Calculated properties

compound  space group  case  method  E_surf [J/m2]
FeNiAs  Pm  (111) surface  r2SCAN meta-GGA  0.96